Calculated properties

clean Si0.5Ge0.5(100)-p(2×2) with buckled dimers, reaction SiH3Me → SiH2Me* + H* (SiH3Me = methylsilane), simulation cell cross-section 1.22 nm² / r²SCAN+rVV10 (remark: one random arrangement of the alloy) / Si–Ge separation at the saddle point for the bond that forms 2.92 angstrom / H–Si separation at the saddle point for the bond that forms 1.54 angstrom / Si–H separation at the saddle point for the bond that breaks 2.00 angstrom / lower bound on the imaginary frequency along the reaction coordinate at the transition state 174 cm-1 / ZPE correction to the transition-state energy, relative to the separated reactants -0.01 eV